DFT results

r2SCAN+rVV10 gives the (103) surface of α-lead(II) oxide (P4/nmm, No. 129) (Pb termination above O) an outer atoms move out from slab middle (Pb) of 0.00 Å. r²SCAN gives the (010) surface of La2Co3 (Cmce) (ending in La over Co) an outer atoms move out from slab middle (La) of 0.04 Å. r²SCAN predicts that the (100) surface of cubic LiCa4B3N6 (Im-3m, No. 229) (a half-occupied layer of Ca termination above N) has an outer atoms move out from slab middle (Ca) of -0.38 Å. r²SCAN gives the (10-14) surface of rhombohedral Y2AuAl6Si4 (R-3m, No. 166) (Si termination above YAl2) an outer atoms move out from slab middle (Si) of -0.05 Å.